First-principles data

At the r²SCAN+rVV10 level, tetragonal HoSbTe in P4/nmm (remark: 4f moments left out) shows a net moment of 0.00 μB per atom.
According to HSE06, orthorhombic BeLi2F4 in Pnma has a calculated least direct gap of 11.05 eV.
At the r²SCAN level, tetragonal TlRh2P2 in I4/mmm shows an energy of formation of -0.55 eV per atom.
At the r²SCAN level, double perovskite LuCa2SbO6 shows a static permittivity of 17.4.
At the r²SCAN+rVV10 with independent particles and HSE06's gap, at 589 nm level, cubic Sn2BaS5 in Fd-3m shows a birefringence at 589 nm, if that lies below the direct gap of 0.000.
At the r²SCAN+rVV10 level, trigonal Sc2AgNaO4 in P-3m1 shows a net moment of 0.00 μB per atom.
At the r²SCAN level, rhombohedral Bi2S3 in R-3m shows an electronic permittivity of 11.76. As measured, Bi2S3 (orthorhombic, Pnma) has an electronic permittivity of 10.9.
According to r²SCAN+rVV10, without spin-orbit coupling, averaged at 300 K, cubic NiMgSrH4 in P213 has a mean hole mass of 2.24 mₑ.
At the isotropic Eliashberg theory in PBEsol level, hexagonal AlCaGe in P63/mmc shows a superconducting temperature by isotropic Eliashberg theory of 0.0 K.
According to r²SCAN, rhombohedral ZrPbO3 in R3c has a density of 7.89 g/cm³, an energy above competing phases of 33 meV/atom and a cohesive energy of 6.12 eV/atom. In the lab, ZrPbO3 (Pbam) shows a density of 8.3 g/cm³.
At the phonons alone in r²SCAN, at 300 K level, tetragonal Al2ZnIrRh2 in P4/mmm shows a mean free path of electrons at 300 K in r2SCAN of 54.9 nm.
At the r²SCAN+rVV10 level, orthorhombic Cs2TeO4 in Pnma shows a strongest infrared line between 770 and 1250 cm⁻¹ of 793 cm⁻¹, a share of the strongest infrared line between 770 and 1250 cm⁻¹ in the strength of all of 20 %, a strength of the strongest infrared line between 770 and 1250 cm⁻¹ of 396 km/mol per formula unit and a strength per volume of all the infrared lines between 770 and 1250 cm⁻¹ of 7.24 km/mol per Å³.